Simulation summary

SnIn2GeP4 in Fmm2 by PET-OMAD-S (machine-learned potential) => lowest optical phonon at the zone centre (negative if imaginary) 58.63 cm⁻¹